Calculated properties

According to MACE-MPA-0 (machine-learned potential), Na2TaAsO6 (R-3) has a formation enthalpy of -2.15 eV/atom.
According to PET-OMAD-S (machine-learned potential), InGa3As3Sb (Cm) has a formation enthalpy of -0.21 eV/atom.
According to MACE-MPA-0 (machine-learned potential), CoNiAl2 (P21) has a formation enthalpy of -0.54 eV/atom.
At the DFT-PBE level, HfWO5 (Pmm2) shows a formation enthalpy of -2.66 eV/atom.
According to DFT-PBEsol, ordered Ge0.5Si0.5O2 (Pmmm) (remark: doubtful: it includes the strain energy of another functional's geometry) has a formation enthalpy of -2.20 eV/atom.
According to PET-OMat-S (machine-learned potential), HfZrTi2Ge2Si6 (C2) has a formation enthalpy of -0.47 eV/atom.
According to MACE-MPA-0 (machine-learned potential), Na2H6SeSO10 (P1) has a formation enthalpy of -1.38 eV/atom.
At the DFT-PBE level, Cs2PbSnBrCl5 (P4/mmm) shows a formation enthalpy of -1.52 eV/atom.
At the PET-OMat-S (machine-learned potential) level, ZnAl3C3 (R3m) shows a formation enthalpy of 0.15 eV/atom.
At the PET-MAD-S 1.6 (machine-learned potential) level, Ca4PAsI2 (C2/m) shows a formation enthalpy of -1.70 eV/atom.
At the LAK level, GeBiSbTe4 (C2/m) (remark: doubtful: it includes the strain energy of another functional's geometry) shows a formation enthalpy of 0.15 eV/atom.
At the SevenNet-l3i5 (machine-learned potential) level, 1T-platinum(IV) selenide (remark: doubtful: it includes the strain energy of another functional's geometry) shows a formation enthalpy of -0.36 eV/atom.